DFT results

Calculations on triclinic C₁₄H₁₂ClIN₂O₄ [P-1] with r²SCAN+rVV10 yield a closest C–I contact distance of 2.06 angstrom.
With r²SCAN, we obtain for tetragonal Sc₂VCo₅B₂ [P4/mbm] a closest Co–B contact distance of 2.07 angstrom, a closest V–Co contact distance of 2.49 angstrom and a closest Sc–B contact distance of 2.51 angstrom.
Calculations on orthorhombic LiLa₄PdO₈ [Cmmm] with r²SCAN yield a closest Pd–O contact distance of 1.99 angstrom, a closest Li–O contact distance of 2.05 angstrom and a closest La–O contact distance of 2.38 angstrom.
Calculations on rhombohedral Pd₃PtAl₄ [R3] with r²SCAN yield a closest Pt–Al contact distance of 2.55 angstrom and a closest Pd–Al contact distance of 2.57 angstrom.
With r²SCAN, we obtain for orthorhombic Sc₄CoPt₃ [Pmmm] a closest Sc–Co contact distance of 2.77 angstrom and a closest Sc–Pt contact distance of 2.82 angstrom.
With r²SCAN+rVV10, we obtain for cubic potassium hexabromoselenate [Fm-3m] a closest Se–Br contact distance of 2.57 angstrom and a closest K–Br contact distance of 3.66 angstrom.
Calculations on monoclinic CuTeSCl [P2₁/c] with r²SCAN+rVV10 yield a closest Cu–S contact distance of 2.24 angstrom, a closest Cu–Cl contact distance of 2.30 angstrom and a closest Te–S contact distance of 2.40 angstrom.
With r²SCAN, we obtain for monoclinic Sr₂CaSbO₆ [C2/m] a closest Sb–O contact distance of 1.98 angstrom, a closest Ca–O contact distance of 2.27 angstrom and a closest Sr–O contact distance of 2.51 angstrom.
With r²SCAN+rVV10, we obtain for monoclinic K₃CePu₂Se₆ [C2/m] a closest Pu–Se contact distance of 2.94 angstrom, a closest Ce–Se contact distance of 2.98 angstrom and a closest K–Se contact distance of 3.28 angstrom.
With r²SCAN+rVV10, we obtain for C28H26N4O8 [P-1] a closest H–O contact distance of 1.04 angstrom, a closest C–H contact distance of 1.08 angstrom, a closest C–O contact distance of 1.22 angstrom, a closest C–N contact distance of 1.33 angstrom and a shortest C–C distance of 1.38 angstrom.
Calculations on triclinic AgAlBrCl₃ [P1] with r²SCAN+rVV10 yield a closest Al–Cl contact distance of 2.15 angstrom, a closest Al–Br contact distance of 2.31 angstrom and a closest Ag–Cl contact distance of 2.57 angstrom.
Calculations on hexagonal Ni₂ZrGa [P6₃/mmc] with r²SCAN yield a closest Ni–Ga contact distance of 2.44 angstrom and a closest Ni–Zr contact distance of 2.69 angstrom.